We ran r²SCAN on CuPS3 (P4_2/mnm) (at 6 GPa) and found that its frequency of the lowest Γ-point optical mode (negative values denote imaginary frequencies) is 48.50 cm-1, its mean clamped-ion dielectric constant is 7.556 and its n∞ (orientational average) is 2.749.

We ran PBEsol on ordered Cd0.625Hg0.375S (P3m1) (-2% biaxial strain in the (0001) plane) and found that its frequency of the lowest Γ-point optical mode (negative values denote imaginary frequencies) is 15.66 cm-1.